Calculated properties

Q: What does DFT-r2SCAN give for Ba2Sr2In in I4/mmm?
A: The bulk over shear modulus is 1.63, the longitudinal sound speed is 2.59 km/s, the transverse sound speed is 1.50 km/s, the mean sound speed is 1.67 km/s, the Debye temperature is 133 K and the minimum lattice thermal conductivity is 0.22 W/(m K).

Task: estimate the r2SCAN+rVV10 result for CoTe in P4/nmm (remark: metallic, and in good metals electrons carry most of the heat).
Answer: bulk over shear modulus 1.31, longitudinal sound speed 2.98 km/s, transverse sound speed 1.83 km/s, mean sound speed 2.02 km/s, Debye temperature 215 K and minimum lattice thermal conductivity 0.47 W/(m K)

Task: estimate the DFT-r2SCAN result for GaAu2La8 in C2/m (remark: metallic, and in good metals electrons carry most of the heat).
Answer: bulk over shear modulus 2.20, longitudinal sound speed 2.75 km/s, transverse sound speed 1.47 km/s, mean sound speed 1.64 km/s, Debye temperature 155 K and minimum lattice thermal conductivity 0.32 W/(m K)

Q: What does DFT-r2SCAN give for La5Co2Ga in I4/mcm (remark: metallic, and in good metals electrons carry most of the heat)?
A: The bulk over shear modulus is 3.88, the longitudinal sound speed is 2.86 km/s, the transverse sound speed is 1.25 km/s, the mean sound speed is 1.41 km/s, the Debye temperature is 141 K and the minimum lattice thermal conductivity is 0.33 W/(m K).

Q: What does r2SCAN+U give for V4CaO6 in P2_1/m?
A: The bulk over shear modulus is 2.04, the longitudinal sound speed is 7.67 km/s, the transverse sound speed is 4.18 km/s, the mean sound speed is 4.66 km/s, the Debye temperature is 634 K and the minimum lattice thermal conductivity is 1.9 W/(m K).

Q: What does DFT-r2SCAN give for GaAgCa2 in Amm2 (remark: metallic, and in good metals electrons carry most of the heat)?
A: The bulk over shear modulus is 2.66, the longitudinal sound speed is 3.73 km/s, the transverse sound speed is 1.87 km/s, the mean sound speed is 2.09 km/s, the Debye temperature is 209 K and the minimum lattice thermal conductivity is 0.47 W/(m K).

Task: estimate the DFT-r2SCAN result for ZnPr in Pm-3m (remark: metallic, and in good metals electrons carry most of the heat).
Answer: bulk over shear modulus 1.89, longitudinal sound speed 3.71 km/s, transverse sound speed 2.07 km/s, mean sound speed 2.30 km/s, Debye temperature 233 K and minimum lattice thermal conductivity 0.51 W/(m K)

Q: What does DFT-r2SCAN give for Rh2NiMg in P4/mmm (remark: metallic, and in good metals electrons carry most of the heat)?
A: The bulk over shear modulus is 2.41, the longitudinal sound speed is 5.50 km/s, the transverse sound speed is 2.84 km/s, the mean sound speed is 3.18 km/s, the Debye temperature is 400 K and the minimum lattice thermal conductivity is 1.1 W/(m K).

Q: What does DFT-r2SCAN give for Ni7Cr in Fm-3m (remark: metallic, and in good metals electrons carry most of the heat)?
A: The bulk over shear modulus is 1.97, the longitudinal sound speed is 6.17 km/s, the transverse sound speed is 3.40 km/s, the mean sound speed is 3.79 km/s, the Debye temperature is 510 K and the minimum lattice thermal conductivity is 1.5 W/(m K).

Task: estimate the r2SCAN+rVV10 result for GaLiI3 in P2_1/m.
Answer: bulk over shear modulus 1.62, longitudinal sound speed 2.48 km/s, transverse sound speed 1.44 km/s, mean sound speed 1.60 km/s, Debye temperature 148 K and minimum lattice thermal conductivity 0.29 W/(m K)

Q: What does DFT-r2SCAN give for Ca3Al2(SO4)(OH)2F8·2H2O in C2/c?
A: The bulk over shear modulus is 2.06, the longitudinal sound speed is 6.31 km/s, the transverse sound speed is 3.42 km/s, the mean sound speed is 3.82 km/s, the Debye temperature is 517 K and the minimum lattice thermal conductivity is 1.5 W/(m K).

Q: What does r2SCAN+rVV10 give for RbGdZnTe3 in Cmcm?
A: The bulk over shear modulus is 1.83, the longitudinal sound speed is 2.65 km/s, the transverse sound speed is 1.49 km/s, the mean sound speed is 1.66 km/s, the Debye temperature is 152 K and the minimum lattice thermal conductivity is 0.30 W/(m K).

Q: What does DFT-r2SCAN give for Al2Zn7Sc3 in R-3m (remark: metallic, and in good metals electrons carry most of the heat)?
A: The bulk over shear modulus is 1.64, the longitudinal sound speed is 5.53 km/s, the transverse sound speed is 3.21 km/s, the mean sound speed is 3.56 km/s, the Debye temperature is 417 K and the minimum lattice thermal conductivity is 1.0 W/(m K).

Task: estimate the DFT-r2SCAN result for Al4ZnCu3Ca2 in P-4m2 (remark: metallic, and in good metals electrons carry most of the heat).
Answer: bulk over shear modulus 2.61, longitudinal sound speed 5.28 km/s, transverse sound speed 2.66 km/s, mean sound speed 2.98 km/s, Debye temperature 338 K and minimum lattice thermal conductivity 0.86 W/(m K)

Task: estimate the DFT-r2SCAN result for CrTi6Sb2 in P-62m (remark: metallic, and in good metals electrons carry most of the heat).
Answer: bulk over shear modulus 1.95, longitudinal sound speed 5.52 km/s, transverse sound speed 3.05 km/s, mean sound speed 3.39 km/s, Debye temperature 387 K and minimum lattice thermal conductivity 0.95 W/(m K)

Q: What does DFT-r2SCAN give for NiNbHfSi2 in C2/m (remark: metallic, and in good metals electrons carry most of the heat)?
A: The bulk over shear modulus is 1.81, the longitudinal sound speed is 6.23 km/s, the transverse sound speed is 3.51 km/s, the mean sound speed is 3.91 km/s, the Debye temperature is 474 K and the minimum lattice thermal conductivity is 1.2 W/(m K).

Task: estimate the DFT-r2SCAN result for Zn2PdMgY4 in R-3m (remark: metallic, and in good metals electrons carry most of the heat).
Answer: bulk over shear modulus 2.17, longitudinal sound speed 4.34 km/s, transverse sound speed 2.32 km/s, mean sound speed 2.59 km/s, Debye temperature 270 K and minimum lattice thermal conductivity 0.61 W/(m K)

Task: estimate the r2SCAN+U+rVV10 result for C6H12CaMnO12 in C2/c.
Answer: bulk over shear modulus 2.29, longitudinal sound speed 4.95 km/s, transverse sound speed 2.60 km/s, mean sound speed 2.91 km/s, Debye temperature 414 K and minimum lattice thermal conductivity 1.3 W/(m K)

Q: What does DFT-r2SCAN give for Fe4WTi5 in P4/mmm (remark: metallic, and in good metals electrons carry most of the heat)?
A: The bulk over shear modulus is 2.16, the longitudinal sound speed is 6.41 km/s, the transverse sound speed is 3.43 km/s, the mean sound speed is 3.83 km/s, the Debye temperature is 481 K and the minimum lattice thermal conductivity is 1.3 W/(m K).

Task: estimate the DFT-r2SCAN result for AlInNi2 in P4/mmm (remark: metallic, and in good metals electrons carry most of the heat).
Answer: bulk over shear modulus 2.44, longitudinal sound speed 5.42 km/s, transverse sound speed 2.79 km/s, mean sound speed 3.12 km/s, Debye temperature 391 K and minimum lattice thermal conductivity 1.1 W/(m K)

Task: estimate the DFT-r2SCAN result for EuLiP4O12 in C2/c.
Answer: bulk over shear modulus 1.77, longitudinal sound speed 5.35 km/s, transverse sound speed 3.04 km/s, mean sound speed 3.38 km/s, Debye temperature 432 K and minimum lattice thermal conductivity 1.2 W/(m K)

Q: What does r2SCAN+U give for VPbO3 in P4mm?
A: The bulk over shear modulus is 1.45, the longitudinal sound speed is 4.10 km/s, the transverse sound speed is 2.46 km/s, the mean sound speed is 2.72 km/s, the Debye temperature is 338 K and the minimum lattice thermal conductivity is 0.88 W/(m K).

Task: estimate the r2SCAN+rVV10 result for In4Bi5 in C2/m (remark: metallic, and in good metals electrons carry most of the heat).
Answer: bulk over shear modulus 3.59, longitudinal sound speed 2.68 km/s, transverse sound speed 1.21 km/s, mean sound speed 1.36 km/s, Debye temperature 129 K and minimum lattice thermal conductivity 0.29 W/(m K)

Task: estimate the DFT-r2SCAN result for AgZr6Te2 in P-62m (remark: metallic, and in good metals electrons carry most of the heat).
Answer: bulk over shear modulus 2.27, longitudinal sound speed 4.94 km/s, transverse sound speed 2.60 km/s, mean sound speed 2.91 km/s, Debye temperature 308 K and minimum lattice thermal conductivity 0.71 W/(m K)

Task: estimate the DFT-r2SCAN result for Bi3Ca5O12 in P-62m (remark: metallic, and in good metals electrons carry most of the heat).
Answer: bulk over shear modulus 1.83, longitudinal sound speed 5.48 km/s, transverse sound speed 3.08 km/s, mean sound speed 3.43 km/s, Debye temperature 425 K and minimum lattice thermal conductivity 1.1 W/(m K)

Q: What does DFT-r2SCAN give for ZnPd7Sb2 in I4/mmm (remark: metallic, and in good metals electrons carry most of the heat)?
A: The bulk over shear modulus is 3.54, the longitudinal sound speed is 4.43 km/s, the transverse sound speed is 2.01 km/s, the mean sound speed is 2.26 km/s, the Debye temperature is 260 K and the minimum lattice thermal conductivity is 0.70 W/(m K).

Q: What does r2SCAN+rVV10 give for C8H13NO2 in P2_1?
A: The bulk over shear modulus is 2.00, the longitudinal sound speed is 3.77 km/s, the transverse sound speed is 2.07 km/s, the mean sound speed is 2.30 km/s, the Debye temperature is 340 K and the minimum lattice thermal conductivity is 1.1 W/(m K).

Q: What does DFT-r2SCAN give for Zn5Ag2Pd in I4/mmm (remark: metallic, and in good metals electrons carry most of the heat)?
A: The bulk over shear modulus is 3.76, the longitudinal sound speed is 4.17 km/s, the transverse sound speed is 1.85 km/s, the mean sound speed is 2.09 km/s, the Debye temperature is 253 K and the minimum lattice thermal conductivity is 0.73 W/(m K).

Task: estimate the DFT-r2SCAN result for Ru2NiB2 in P4/mbm (remark: metallic, and in good metals electrons carry most of the heat).
Answer: bulk over shear modulus 2.35, longitudinal sound speed 7.29 km/s, transverse sound speed 3.80 km/s, mean sound speed 4.25 km/s, Debye temperature 595 K and minimum lattice thermal conductivity 1.8 W/(m K)

Task: estimate the DFT-r2SCAN result for Ru2InO6 in P-3m1.
Answer: bulk over shear modulus 1.95, longitudinal sound speed 6.13 km/s, transverse sound speed 3.38 km/s, mean sound speed 3.77 km/s, Debye temperature 489 K and minimum lattice thermal conductivity 1.4 W/(m K)

Task: estimate the DFT-r2SCAN result for Al3AuSr2 in Fmmm (remark: metallic, and in good metals electrons carry most of the heat).
Answer: bulk over shear modulus 1.82, longitudinal sound speed 4.01 km/s, transverse sound speed 2.26 km/s, mean sound speed 2.51 km/s, Debye temperature 250 K and minimum lattice thermal conductivity 0.53 W/(m K)

Q: What does DFT-r2SCAN give for Al10Ru2Gd in Cmcm (remark: metallic, and in good metals electrons carry most of the heat)?
A: The bulk over shear modulus is 1.58, the longitudinal sound speed is 6.75 km/s, the transverse sound speed is 3.96 km/s, the mean sound speed is 4.39 km/s, the Debye temperature is 517 K and the minimum lattice thermal conductivity is 1.3 W/(m K).